BaSbAs [#156], substitutional aluminum impurity at the arsenic site, site fraction 1/9
functional: MVS
remark: doubtful: the cells may differ in a second way, such as a distortion that only some of them made, so their differences needn't come from the stated change
density of states within about 0.4 eV of the Fermi level: 0.400 states/eV per atom